We ran r²SCAN+rVV10 on the band of the Si-O stretch of O bonded to Hf and Si (one mode per cell) at the reacting site before the step O-H* + (O)2Hf(NEtMe)2* → (O)3Hf(NEtMe)* + HNEtMe (earlier: Hf(NEtMe)4 binds at O-H and loses NEtMe as HNEtMe, then the grafted group loses NEtMe as HNEtMe to another O-H) on amorphous SiO2 with 4.1 OH per nm² (1.5 nm² cell) (remark: one small patch, and a learned potential made the glass) and found that its mean length of the stretching bonds is 1.611 Å, its Cartesian force constant between the bond's two atoms (along the bond) is 26.2 eV/Å² and its share of the named motion in the band is 75 %.
When the band of the O-H stretch of weakly hydrogen-bonded OH bonded to two Al (the lower in wavenumber of 2 such; one mode per cell) at the reacting site before the step O-SiMe3* + AlMe3 → O-AlMe2* + SiMe4 (earlier: SiMe3(NMe2) binds at O-H and loses NMe2 as HNMe2) on OH-terminated α-Al2O3(0001) with 15.3 bridging OH nm⁻² (1.4 nm² cell) is calculated with r²SCAN+rVV10, the mean length of the stretching bonds is 0.957 Å, the Cartesian force constant between the bond's two atoms (along the bond) is 50.4 eV/Å² and the hydrogen-bond length from H to C is 2.28 Å.
When the band of the O-H stretch of hydrogen-bonded OH bonded to Si (2 modes per cell) at the reacting site after the step O-H* + MoO2Cl2 → O-MoO2Cl* + HCl on Si0.5Ge0.5(100), with OH on each dimer's Si and H on its Ge, on alternate sides of the row (1.2 nm² cell) is calculated with r²SCAN+rVV10 (remark: one random arrangement of the alloy; the product may have lower forms), the mean length of the stretching bonds is 0.968 Å, the Cartesian force constant between the bond's two atoms (along the bond) is 47.1 eV/Å² and the hydrogen-bond length from H to O is 2.12 Å.
When the band of the symmetric Ir-Si stretch of SiH bonded to three Ir (mixed with the bend of IrH bonded to 9 Ir and Si; 2 modes per cell) at the reacting site after the step SiH2Cl* → SiH2* + Cl* (earlier: SiH2Cl2 dissociates at its bond to Cl) on bare Ir(111) (1.0 nm² cell) is calculated with DFT-PBEsol (remark: one H had left the Si atom beforehand, which the equation doesn't show; the product may have lower forms), the mean length of the stretching bonds is 2.321 Å.
When the band of the Ge-H stretch of GeH bonded to three Ge (the lower in wavenumber of 2 such; 2 modes per cell) at the reacting site after the step Ge-H* + SiMe3(NMe2) → Ge-SiMe3* + HNMe2 on Ge(111), with one H on each top Ge atom (1.2 nm² cell) is calculated with rev-vdW-DF2 (remark: the product may have lower forms), the mean length of the stretching bonds is 1.564 Å.
We ran rev-vdW-DF2 on the band of the O-H stretch of weakly hydrogen-bonded OH bonded to Ga (one mode per cell) at the reacting site before the step O-H* + AlMe3 → O-AlMe2* + CH4 on amorphous InGaZnO4 with 6.9 OH/nm² (1.2 nm² cell) (remark: one small patch, and a learned potential made the glass) and found that its mean length of the stretching bonds is 0.974 Å.
When the band of the As-H stretch of AsH2 bonded to Si (the lower in wavenumber of 2 such; one mode per cell) at the reacting site after the step AsH3(g) → AsH2* + H* (at the two atoms of one dimer (bare Si and bare Sn)) on clean Si(001)-2×1 (2.4 nm² cell) is calculated with r²SCAN+rVV10 (remark: the product may have lower forms), the mean length of the stretching bonds is 1.530 Å and the Cartesian force constant between the bond's two atoms (along the bond) is 15.6 eV/Å².
We ran rev-vdW-DF2 on the band of the Mo-F stretch of F bonded to Al and Mo (mixed with the Al-F stretch of F bonded to Al and Mo; the highest in wavenumber of 3 such; one mode per cell) at the reacting site after the step MoF6 → MoF5* + F* on Al(111) (clean) (1.1 nm² cell) (remark: the product may have lower forms) and found that its mean length of the stretching bonds is 2.090 Å.
We ran r²SCAN+rVV10 on the band of the antisymmetric Ti-Cl stretch of Cl bonded to Ru and Ti (one mode per cell) at the reacting site before the step TiCl2* → TiCl* + Cl* (earlier: TiCl4 dissociates at its bond to Cl, then the fragment gives Cl to the face) on bare Ru(0001) (1.0 nm² cell) and found that its mean length of the stretching bonds is 2.329 Å and its Cartesian force constant between the bond's two atoms (along the bond) is 7.3 eV/Å².
When the band of the antisymmetric Hf-O stretch of O bonded to four Hf (mixed with the antisymmetric Hf-O stretch of O bonded to three Hf; one mode per cell) at the reacting site after the step HfCl4 → HfCl3* + Cl* on bare monoclinic HfO2(-111) (1.3 nm² cell) is calculated with rev-vdW-DF2 (remark: the product may have lower forms), the mean length of the stretching bonds is 2.239 Å.
When the band of the antisymmetric Si-C stretch of CH3 bonded to Si (mixed with the rock of CH3 bonded to Si; 2 modes per cell) at the reacting site after the step O-H* + SiMe3(NMe2) → O-SiMe3* + HNMe2 on AlN(10-10) surface with each top-layer Al capped by one OH and each top-layer N by one H (0.9 nm² cell) is calculated with r²SCAN+rVV10 (remark: the product may have lower forms), the mean length of the stretching bonds is 1.869 Å, the Cartesian force constant between the bond's two atoms (along the bond) is 14.6 eV/Å² and the share of the named motion in the band is 53 %.
We ran r²SCAN+rVV10 on the band of the antisymmetric C-H stretch of CH3 bonded to N (the 3rd highest in wavenumber of 3 such; 3 modes per cell) at the reacting site after the step N-H* + Hf(NMe2)4 → N-Hf(NMe2)3* + HNMe2 on a-Si3N4 surface model with NH2 and NH terminations (areal densities of 4.3 and 4.3 nm⁻², respectively) (1.2 nm² cell) (remark: one small patch, and a learned potential made the glass; the product may have lower forms) and found that its mean length of the stretching bonds is 1.103 Å and its Cartesian force constant between the bond's two atoms (along the bond) is 26.7 eV/Å².
When the band of the C-C stretch of CH3 bonded to C (one mode per cell) at the reacting site before the step Et* + H* → C2H6 (earlier: C2H6 dissociates at a bond to H) on Rh(111) (clean) (1.0 nm² cell) is calculated with rev-vdW-DF2, the mean length of the stretching bonds is 1.521 Å.
We ran rev-vdW-DF2 on the band of the O-H stretch of weakly hydrogen-bonded OH bonded to Hf and Si (one mode per cell) at the reacting site after the step O-H* + HfCl4 → O-HfCl3* + HCl on OH-functionalized 4H-SiC(0001) with one group per top-layer Si atom (1.0 nm² cell) (remark: an idealized termination; the product may have lower forms) and found that its mean length of the stretching bonds is 0.988 Å.
We ran rev-vdW-DF2 on the band of the In-O stretch of OH bonded to Hf and In (mixed with the symmetric In-O stretch of OH bonded to three In; one mode per cell) at the reacting site after the step O-H* + HfCl4 → O-HfCl3* + HCl on hydroxylated (111) facet of bixbyite-structured In2O3 with 3.4 bridged OH groups/nm² (1.8 nm² cell) (remark: the product may have lower forms) and found that its mean length of the stretching bonds is 2.197 Å.
We ran r²SCAN+rVV10 on the band of the S-C stretch of CH2 bonded to C and S (one mode per cell) at the reacting site after the step EtSH → SEt* + H* (EtSH dissociates at a bond to H) on Cu(111) (clean) (0.9 nm² cell) (remark: the product may have lower forms) and found that its mean length of the stretching bonds is 1.855 Å and its Cartesian force constant between the bond's two atoms (along the bond) is 8.2 eV/Å².